formula & symmetry & case & functional & remark & result \\
\hline
Sc2ZrCo3 & P4/mmm & - & HSEsol & doubtful & electronic density of states near the Fermi level (within about 0.2 eV) 0.318 states/eV per atom; DOS spin polarization near E$_{F}$ 35.28 % \\
AgCu$_{3}$ & C2/m, #12 & +1.2% biaxial strain in the (001) plane & SCAN & - & electronic density of states near the Fermi level (within about 0.2 eV) 0.294 states/eV per atom; average Fermi velocity 10.37 10⁵ m/s \\
ScPdSn & P-62m & +2% uniaxial strain along [0001] & PBEsol & - & electronic density of states near the Fermi level (within about 0.2 eV) 0.344 states/eV per atom; strain energy 1.475 meV/atom; σ (uniaxial, tension positive) 1.248 GPa \\
purple plague (AuAl$_{2}$) & Fm$\bar{3}$m, #225 & +2% biaxial strain in the (111) plane, other dimensions held & PBEsol & - & electronic density of states near the Fermi level (within about 0.2 eV) 0.312 states/eV per atom; average Fermi velocity 10.74 10⁵ m/s; strain energy 10.78 meV/atom; average in-plane stress (σ$_{xx}$ + σ$_{yy}$)/2 (tensile > 0) 4.700 GPa \\
BaAlO$_{3}$ & Pm$\bar{3}$m, #221 & on the lattice of BaInO3 & r2SCAN & - & electronic density of states near the Fermi level (within about 0.2 eV) 1.126 states/eV per atom; arithmetic mean of the Voigt and Reuss shear moduli 29.52 GPa; modulus of elasticity (Hill average) 73.52 GPa; single-crystal elastic constant C11 64.28 GPa; single-crystal elastic constant C12 40.06 GPa; single-crystal elastic constant C44 52.78 GPa \\
SrY2S3 & Immm & - & r2SCAN & - & electronic density of states near the Fermi level (within about 0.2 eV) 0.348 states/eV per atom; total energy with respect to the P$\bar{3}$m1 structure (form 1) 32.21 meV/atom \\
rock-salt gallium telluride & - & - & HSE06 & - & electronic density of states near the Fermi level (within about 0.2 eV) 0.365 states/eV per atom; average Fermi velocity 12.28 10⁵ m/s \\
La$_{4}$Ru$_{4}$AlGa & C2, #5 & +2.4% biaxial strain in the (100) plane, other dimensions held & r2SCAN & - & electronic density of states near the Fermi level (within about 0.2 eV) 0.460 states/eV per atom; strain energy 13.78 meV/atom; average in-plane stress (σ$_{xx}$ + σ$_{yy}$)/2 (tensile > 0) 3.938 GPa \\
Sc$_{3}$GeN & Pm$\bar{3}$m, #221 & at 12 GPa & r2SCAN+SOC & - & electronic density of states near the Fermi level (within about 0.2 eV) 0.499 states/eV per atom \\
Au$_{4}$MnTe$_{4}$ & I$\bar{4}$2m, #121 & - & PBEsol+SOC & - & electronic density of states near the Fermi level (within about 0.2 eV) 0.439 states/eV per atom; maximum site-projected spin moment 3.966 μ_B; highest atom-resolved orbital moment m$_{L}$ in absolute value 0.019 μ_B \\
HfNiAgAl & F$\bar{4}$3m, #216 & - & HSE12 & - & electronic density of states near the Fermi level (within about 0.2 eV) 0.294 states/eV per atom; average Fermi velocity 5.288 10⁵ m/s; arithmetic mean of the Voigt and Reuss shear moduli 34.97 GPa; modulus of elasticity (Hill average) 96.24 GPa; single-crystal elastic constant C11 142.4 GPa; single-crystal elastic constant C12 122.7 GPa \\
AlB$_{2}$N$_{2}$P & Imm2, #44 & - & r2SCAN & - & electronic density of states near the Fermi level (within about 0.2 eV) 0.117 states/eV per atom \\